gas-phase unimolecular decomposition of the SO₃ cation to SO₂ + O⁺
functional: ωB97M-V//ωB97X-D3(BJ)
remark: not checked against measurements
fragmentation energy at 0 K: 4.34 eV

gas-phase dissociation GeMe2(CF3)⁺ → GeMe2⁺ + CF3
functional: ωB97M-V//ωB97X-D3(BJ)
remark: not checked against measurements
fragmentation energy at 0 K: 2.76 eV

unimolecular decomposition of the isolated (CF₃CO)₂O cation to CF₃CO₂ + CF₃CO⁺, parent molecule: trifluoroacetic anhydride
functional: ωB97M-V//ωB97X-D3(BJ)
remark: not checked against measurements
fragmentation energy at 0 K: 1.31 eV

gas-phase fragmentation of precursor ion TaCl₅(CO)⁺ to product ion TaCl₅⁺ and neutral CO
functional: ωB97M-V//ωB97X-D3(BJ)
remark: not checked against measurements
fragmentation energy at 0 K: 0.58 eV

the gas-phase dissociation Al(hfac)⁻ → Al⁻ + hfac, hfac: hexafluoroacetylacetonato
functional: ωB97M-V//ωB97X-D3(BJ)
remark: not checked against measurements
fragmentation energy at 0 K: 7.24 eV

the gas-phase dissociation GaMe2(StBu)⁻ → GaMe(StBu) + CH3⁻
functional: ωB97M-V//ωB97X-D3(BJ)
remark: not checked against measurements
fragmentation energy at 0 K: 3.27 eV

removal of one neutral hydrogen atom from gaseous WH₂Cl₃⁻ to leave WHCl₃⁻
functional: ωB97M-V//ωB97X-D3(BJ)
remark: not checked against measurements
fragmentation energy at 0 K: 2.57 eV

Br⁻ formation from gas-phase WBr₅⁻ by neutral loss of WBr₄
functional: ωB97M-V//ωB97X-D3(BJ)
remark: not checked against measurements
fragmentation energy at 0 K: 2.30 eV

dissociation of gas-phase HfHCl₃⁺ into HfCl₃⁺ and H
functional: ωB97M-V//ωB97X-D3(BJ)
remark: not checked against measurements
fragmentation energy at 0 K: 0.33 eV

the gas-phase dissociation IrCp(C2H4)(CO)⁺ → IrCp(C2H4)⁺ + CO
functional: ωB97M-V//ωB97X-D3(BJ)
remark: not checked against measurements; far from the other functionals
fragmentation energy at 0 K: 2.14 eV

gas-phase dissociation AlH(SMe)⁺ → Al(SMe)⁺ + H
functional: ωB97M-V//ωB97X-D3(BJ)
remark: not checked against measurements
fragmentation energy at 0 K: 3.11 eV

dissociation of gas-phase ZrCl₃(NC₄H₈)⁺ into ZrCl₂(NC₄H₈)⁺ and Cl, ligand: pyrrolidino
functional: ωB97M-V//ωB97X-D3(BJ)
remark: not checked against measurements
fragmentation energy at 0 K: 3.47 eV

dissociation of gas-phase BF(OH)⁺ into B(OH)⁺ and F
functional: ωB97M-V//ωB97X-D3(BJ)
remark: not checked against measurements
fragmentation energy at 0 K: 7.20 eV

removal of one neutral chlorine atom from gaseous NbCl₅(AsH₃)⁻ to leave NbCl₄(AsH₃)⁻
functional: ωB97M-V//ωB97X-D3(BJ)
remark: not checked against measurements; far from the other functionals
fragmentation energy at 0 K: 3.36 eV

gas-phase fragmentation of precursor ion GaH(AsH₃)⁺ to product ion GaH⁺ and neutral AsH₃
functional: ωB97M-V//ωB97X-D3(BJ)
remark: not checked against measurements
fragmentation energy at 0 K: 1.15 eV

I⁻ formation from gas-phase MoI₂⁻ by neutral loss of MoI
functional: ωB97M-V//ωB97X-D3(BJ)
remark: not checked against measurements
fragmentation energy at 0 K: 2.44 eV